First-principles data

When ZrTi2N3 (Immm) (-1% biaxial strain in the (001) plane) is calculated with r2SCAN meta-GGA, the density of states within about 0.2 eV of the Fermi level is 0.407 states/eV per atom, the energy relative to the unstrained cell is 3.952 meV/atom and the mean in-plane stress, positive in tension is -5.854 GPa.